DFT results

Crystal & Symmetry & Theory & Result \\
\hline
RbPtP & P-6m2 & r²SCAN+rVV10 & perceptual lightness L* 82; a* value -6; CIELAB b* (+ yellow, − blue) 4; CIELAB chroma 7 \\
orthorhombic LaFe2In & Pmma & r2SCAN & magnetic moment at the La site -0.20 μB; magnetic moment at the In site -0.07 μB \\
tetragonal BaZrP & P4/nmm & r²SCAN+rVV10 & average Ba Bader charge 0.97 e; average Zr Bader charge 1.02 e; average P Bader charge -1.99 e \\
orthorhombic ScCo2GeC & Cmcm & r2SCAN & C44 54.7 GPa; C55 104 GPa; C66 65.8 GPa \\
monoclinic IrBiSb & P21/c & r2SCAN & average Ir Bader charge -0.82 e; average Bi Bader charge 0.38 e; average Sb Bader charge 0.45 e \\
orthorhombic Bi2SnSe4 & Cmcm & HSE06 & calculated band gap 0.96 eV \\
tetragonal Mg30FeAlO32 & P4/mmm & r²SCAN+U & total magnetic moment per atom 0.05 μ_B/atom \\
tetragonal MnCo5Ga2 & I4/mmm & r2SCAN & density of states at the Fermi energy 0.27 per eV per atom \\
orthorhombic C2H2F3NO & P212121 & r²SCAN+rVV10 & calculated band gap 5.34 eV \\
hexagonal Fe6ZnGe & P-6m2 & r2SCAN & small-sphere absorption in water over the 400–700 nm range 14 μm²/μm³; small-sphere absorption in water over the 700–1350 nm range 5.0 μm²/μm³ \\
orthorhombic SmAuAl & Pnma & r2SCAN & Au–Al nearest-neighbor distance 2.64 Å; Sm–Au nearest-neighbor distance 3.08 Å \\
orthorhombic YZr5Zn6 & Immm & r2SCAN & λ_dip (reflectance) 700 nm; reflectance at the dip 52 % \\